DFT results

r²SCAN gives Pd2OCl2 (I41/amd) an electrons per atom (filled shells, Pd 4d) of 8.7, a band centre from the valence band top (filled shells, Pd 4d) of -1.94 eV, an electrons per atom (filled shells, O 2p) of 4.8, a band centre from the valence band top (filled shells, O 2p) of -5.26 eV, an electrons per atom (filled shells, Cl 3p) of 5.3 and a band centre from the valence band top (filled shells, Cl 3p) of -3.20 eV.
r²SCAN gives Sc4RhPt5 (C2/m) a permittivity at 633 nm (ε1) of -0.99 and a permittivity at 633 nm (ε2) of 19.
r²SCAN gives TiNbPt₁₄ (P4/mmm) a states at the Fermi level per eV per atom of its element (Ti 3d) of 0.54, a states at the Fermi level per eV per atom of its element (Nb 4d) of 0.36 and a states at the Fermi level per eV per atom of its element (Pt 5d) of 0.88.
r²SCAN+rVV10 predicts that Cs₂FeMoS₄ (Fddd) has an electron density of states mass of 2.8 m_e, an effective density of conduction states at 300 K of 1.2e+20 per cm³, a distance to the next conduction band of its spin of 0.00 eV, a distance to the conduction bottom of the other spin of 0.52 eV, a hole mass of 1.5 m_e and a hole density of states mass of 1.8 m_e.
r²SCAN predicts that Pd₄SnSb (C2/m) has a resistivity times mean free path along worst axis of 15.0 ×10⁻¹⁶ Ω m².
r²SCAN predicts that Mg₃Ir₄Ga₄ (Immm) has a colour CIELAB (L*) of 80, a colour CIELAB (a*) of -1, a colour CIELAB (b*) of 2 and a colour CIELAB (C*) of 2.
r²SCAN + SOC predicts that ordered W₀.₅Mo₀.₅Te₂ (Cmm2) has a valence spin splitting of 360 meV and a conduction spin splitting of 61 meV.
r²SCAN gives Sc₂CrTeO₈ (Cmmm) a bulk modulus of 197 GPa.
r²SCAN+rVV10 predicts that RbTiBr₅ (Imm2) has an energy of formation of -1.46 eV per atom.
r²SCAN gives La2Rh4SnP3 (P-4m2) a nearest neighbours (Rh–P) of 2.33 Å, a nearest neighbours (Rh–Sn) of 2.59 Å and a nearest neighbours (La–Rh) of 3.16 Å.
r²SCAN gives Sr₂Pt₃Zn₄Ga (P-4m2) a permittivity at 633 nm (ε1) of -11 and a permittivity at 633 nm (ε2) of 17.
r²SCAN+rVV10 predicts that CH₄LiO₃P (P2₁/c) has a bulk over shear modulus of 2.31, a longitudinal sound speed of 4.26 km/s, a transverse sound speed of 2.23 km/s, a mean sound speed of 2.49 km/s, a Debye temperature of 349 K and a minimum lattice thermal conductivity of 1.1 W/(m K).